InGaZnO4 (amorphous), In atom (bonded to 5 O; 3.21 Å from the defect) at interstitial H (charge -1; as a hydroxyl; nearest metals Ga at 2.5 Å, Ga at 2.7 Å, In at 2.7 Å, Zn at 2.7 Å and Ga at 2.8 Å) by HSE06 on r²SCAN geometries (remark: such values missed their lab check, which had only other elements; a learned potential made the glass; it may ionize in a larger cell; metals trap two of the electrons, and in HSE06 such forms are almost never as stable as charge +1; includes a lasting rearrangement of the glass) → indium-115 quadrupolar coupling C_Q 274 MHz